Task: estimate the transition-state theory on HSE06-D3(BJ)//r²SCAN+rVV10 result for the reaction O-H* + Ru(tmm)(CO)3 → O-Ru(CO)3(tmm·H)* (Ru(tmm)(CO)3 = tricarbonyl(trimethylenemethane)ruthenium) at a full inhibitor layer of HCOOH (bound by HCOOH + OH* → CHO2* + H2O; 1.4 per nm²), less one molecule per cell, on SiOCH, modeled as methylated amorphous SiO2 with 2.8 Si-CH3 and 1.4 OH per nm² (at a gas pressure of 10 Pa, in a 1.45 nm² simulation cell) (remark: not checked against measurements; one patch of a glass that a learned potential made; the slab may have a lower form; with estimated vibrations).
Answer: log10 k_fwd (k_fwd in s⁻¹, adsorbed reactant) at 250 °C -13.1